DFT results

With PET-OMAD-S (machine-learned potential), we obtain for B5P2As2Sb [Imm2] a volume of 13 Å³ per atom.

Calculations on tetragonal Al2SrTe4 [P4/nbm] with PET-OMAD-S (machine-learned potential) yield a volume of 32 Å³ per atom.

With PET-OMAD-S (machine-learned potential), we obtain for K3TaSe3S [Cm] a volume of 32 Å³ per atom.

With vdW-DF3-opt1, we obtain for Ca3SnSe4 [P4/mmm] (at 0.5 GPa) a volume of 26 Å³ per atom.